Computed values

DFT (PBEsol) run on cubic Ir (iridium) (Fm-3m, no. 225), In solute atom at the (111) surface, unreconstructed, with the B step (close-packed, with a triangular microfacet), on the vicinal (332) surface with terraces 12.5 Å wide, one In per 8.1 Å of step, with In as an adatom on the terrace, in an hcp hollow (remark: converged only to about 0.04 eV) finished: work function minus that of the bare surface = -0.48 eV